compound & system & method & remark & result \\
\hline
Sb adatom on free-standing monolayer 2H-WS2 & - & HSE & such sites, shapes and spins missed their lab check & total spin moment, charge state +1 2 μB; nearest-neighbour Sb–S distance in charge state +1 2.49 Å; out-of-plane height of Sb above the monolayer's outer atomic plane in the +1 charge state 2.44 Å; Sb Bader charge, charge state +1 0.65 e; total spin moment, charge state 0 3 μB; nearest-neighbour Sb–S distance in charge state 0 4.11 Å \\
Sb on Ga's site in free-standing monolayer GaSe & - & HSE & such sites, shapes and spins missed their lab check & total spin moment, charge state +2 0.0 μB; nearest-neighbour Sb–Se distance in charge state +2 2.55 Å; Sb Bader charge, charge state +2 0.82 e; total spin moment, charge state +1 1 μB; nearest-neighbour Sb–Se distance in charge state +1 2.58 Å; Sb Bader charge, charge state +1 0.65 e \\
interstitial carbon within the layer of free-standing single-layer 2H-MoSe2 & - & HSE & the same atoms are lower as another defect; such sites, shapes and spins missed their lab check & total spin moment, charge state +2 0.0 μB; nearest-neighbour C–Mo distance in charge state +2 1.93 Å; C Bader charge, charge state +2 -0.85 e; total spin moment, charge state +1 1 μB; nearest-neighbour C–Mo distance in charge state +1 1.98 Å; C Bader charge, charge state +1 -0.77 e \\
vacancy of As beside a vacancy of As in free-standing monolayer arsenene (buckled honeycomb) & - & HSE & such sites, shapes and spins missed their lab check & total spin moment, charge state +1 1 μB; total spin moment, charge state 0 0.0 μB; total spin moment, charge state -1 1 μB \\
C dangling bond (backed by three Si, a C adatom over a second-layer C) near the interface of nitrided SiO2 on the polar faces of 4H-SiC & 0.4 Å into the amorphous SiO2 from interface 1, the Si face, (0001), of 4H-SiC against nitrided SiO2 & HSE & one site in one model & total spin magnetization in charge state -1 0.00 μB; nearest-neighbour distance of the C atom (C–Si), q = -1 2.003 Å; partial charge of the carbon atom from intrinsic atomic orbitals, charge state -1 -0.94 e \\
rhodium atom replacing molybdenum in a free-standing 2H-MoTe2 monolayer & - & HSE & such sites, shapes and spins missed their lab check & total spin moment, charge state +2 1 μB; nearest-neighbour Rh–Te distance in charge state +2 2.59 Å; Rh Bader charge, charge state +2 -0.37 e; nearest-neighbour Rh–Te distance in charge state +1 2.63 Å; Rh Bader charge, charge state +1 -0.34 e; nearest-neighbour Rh–Te distance in charge state 0 2.59 Å \\
near-interface oxygen vacancy in a-Al2O3/a-InGaZnO4 & at a depth of 2.4 Å in amorphous InGaZnO4 from interface 1, with 2 Ga and 1 Zn nearest neighbors & HSE & one site in one model & total spin magnetization in charge state +2 0.00 μB; shortest Zn-Ga distance across the vacancy in charge state +2 3.31 Å \\
single Se atom adsorbed on the S side of free-standing 2H Janus WSSe monolayer & - & HSE & such sites, shapes and spins missed their lab check & total spin moment, charge state +1 1 μB; total spin moment, charge state 0 0.0 μB; total spin moment, charge state -1 1 μB \\
an O vacancy near the interface of amorphous Al2O3 on amorphous In3GaZn2O8 & 4.2 Å into the amorphous In3GaZn2O8 from interface 2, at a site bonded to 3 In & HSE & one site in one model; the defect moves or rebonds away from this site & total spin magnetization in charge state +2 0.00 μB; smallest In-In interatomic distance across the vacant site (charge state +2) 3.29 Å \\
interstitial hafnium within the layer of free-standing single-layer 1T-HfSe2 & - & HSE & the same atoms are lower as another defect; such sites, shapes and spins missed their lab check & total spin moment, charge state +2 0.0 μB; total spin moment, charge state +1 1 μB \\
O_i point defect near the interface of a-Al2O3 on a-InGaZn4O7 & depth of 5.4 Å in amorphous Al2O3 from interface 2, 1 O neighbor(s) in charge state +2, 4 Al neighbor(s) in charge state -2 & HSE & one site in one model; its depth differs with its charge & total spin magnetization in charge state -2 0.00 μB; nearest-neighbour distance of the O atom (O–Al), q = -2 1.795 Å; partial charge of the oxygen atom from intrinsic atomic orbitals, charge state -2 -0.87 e \\
an O vacancy near the interface of orthorhombic Hf0.5Zr0.5O2(100) on amorphous SiO2 & 0.7 Å into the amorphous SiO2 from interface 2, at a site bonded to 1 Hf + 1 Si & HSE & one site in one model & total spin magnetization in charge state +2 0.00 μB; shortest Si-Hf distance across the vacancy in charge state +2 4.97 Å \\
V_O defect in the interface region of a-SiO2 on a-InGaZnO4, interface model 2 & 0.5 Å from interface 1 in a-InGaZnO4, coordinated by 1 In, 1 Si and 1 Zn & HSE & one site in one model & total spin magnetization in charge state +2 0.00 μB; shortest Zn-In distance across the vacancy in charge state +2 3.47 Å \\
iron atom replacing selenium in a free-standing 2H-WSe2 monolayer & - & HSE & such sites, shapes and spins missed their lab check & total spin moment, charge state -1 5 μB; nearest-neighbour Fe–W distance in charge state -1 2.60 Å; Fe Bader charge, charge state -1 0.39 e \\
near-interface Ge dangling bond backed by three O, GeO2 on Ge(001) & distance from interface 2 into the amorphous GeO2: 3.6 Å & HSE & one site in one model & total spin magnetization in charge state -1 0.00 μB; nearest-neighbour distance of the Ge atom (Ge–O), q = -1 1.858 Å; partial charge of the germanium atom from intrinsic atomic orbitals, charge state -1 0.80 e \\
H_i point defect near the interface of a-Al2O3 on a-InGa3Zn2O8 & site in a-InGa3Zn2O8 at 0.9 Å from interface no. 1, bound to 1 O in the +1 state and to 1 Ga plus 1 Zn in the -1 state & HSE & one site in one model; its depth differs with its charge & total spin magnetization in charge state -1 0.00 μB; nearest-neighbour distance of the H atom (H–Ga), q = -1 1.773 Å; partial charge of the hydrogen atom from intrinsic atomic orbitals, charge state -1 -0.31 e \\